First-principles data

| Compound | Symmetry | System | Functional | Remark | Formation energy E_f [eV] |
|---|---|---|---|---|---|
| triclinic Y-Au-Ga compound YAu3Ga2 | P-1, #2 | neutral Ga-site vacancy (next to 5 Au), 24-atom host supercell, chemical potentials taken from the elemental phases | r2SCAN | doubtful: it includes the strain energy of another functional's geometry | 0.96 |
| Pd2AuSi4 | R-3m | neutral Pd vacancy, 28-atom cell, from the pure elements | AM05 | doubtful: it includes the strain energy of another functional's geometry | 2.06 |